Computed values

Calculations on La3YSn2 in Ibam with r2SCAN yield a Sn 5s PDOS per atom integrated over occupied states of 1.4, an occupied Sn 5s band center relative to the Fermi level of -7.10 eV, a Sn 5p PDOS per atom integrated over occupied states of 3.1 and an occupied Sn 5p band center relative to the Fermi level of -1.75 eV. With r2SCAN, we obtain for La₃Rh₄Ga₄ in C2/m a La-5d N(EF) per eV per La atom of 0.69, a La-4f N(EF) per eV per La atom of 0.094, a Rh-4d N(EF) per eV per Rh atom of 0.41, a Ga-4s N(EF) per eV per Ga atom of 0.046 and a Ga-4p N(EF) per eV per Ga atom of 0.61. Calculations on OsCl2F3 in P-1 with r2SCAN+rVV10 shifted to the HSE06 gap yield a calculated absorption edge offset above Eg of 0.05 eV, an E_onset (direct absorption, α = 10/μm) of 2.77 eV, a direct-transition absorption coefficient α(589 nm) of 0.00 per μm and a theoretical maximum power conversion efficiency of a 0.5 μm thick solar cell from direct absorption of 9.4 %. Calculations on Ti₅Rh₆Sn in Immm with r2SCAN yield a N(EF) of 0.50 per eV per atom. Calculations on rubidium neodymium tetraphosphate in C2/c with r2SCAN yield a ⟨V_Bader⟩(Rb) of 26.9 Å3, a ⟨V_Bader⟩(Nd) of 15.9 Å3, a ⟨V_Bader⟩(P) of 2.9 Å3 and a ⟨V_Bader⟩(O) of 16.4 Å3. With r2SCAN, we obtain for Ba₂Cr₃As₂O₂ in I4/mmm a bulk elastic modulus of 73 GPa. With r2SCAN, we obtain for Li₂CuRhF₈ in Cmmm a copper site moment of 0.84 Bohr magnetons and a rhodium site moment of 0.49 Bohr magnetons. With r2SCAN, we obtain for GdIn in P4/mmm (remark: metallic, and in good metals electrons carry most of the heat) a Pugh's ratio B/G of 2.58, a longitudinal sound velocity of 3.24 km/s, a transverse wave speed cT of 1.64 km/s, an average sound speed v_avg of 1.84 km/s, a T_Debye of 182 K and a minimum lattice thermal conductivity κ_min of 0.40 W/(m·K).